Within r²SCAN, a (11-20) film of GaAl3P3As (about 10 Å thick (on the ordered crystal's own axes)) is found to have an IP of 5.85 eV.
Within LDA, a 2D form of SbTeCl (remark: doubtful) is found to have an IP of 5.83 eV.
A (101)-oriented surface of scheelite-type ScVO4 (slab thickness = 13.2 Å) was studied in GGA-PBEsol, where its IP equals 6.54 eV.
Within r2SCAN+rVV10, the (101) surface of La2Hf2O5Se2 (I4/mmm) (4.0 Å film) is found to have an IP of 5.16 eV.
Within vdW-DF3-opt2, a (101)-oriented surface of CdO (I4/m, #87) (slab thickness = 10.4 Å) is found to have an IP of 5.84 eV.
Within HSE06, a 2D form of ordered In0.5Ga0.5Se0.75Te0.25 (remark: doubtful) is found to have an IP of 6.41 eV.
A (100) film of SrB2C2 (about 8 Å thick ({110} on the underlying tetragonal axes)) was studied in r²SCAN, where its IP equals 4.14 eV.
Within r2SCAN+rVV10, a (11-20)-oriented surface of Sc2CS (P63/mmc, #194) (slab thickness = 3.4 Å) is found to have an IP of 4.35 eV.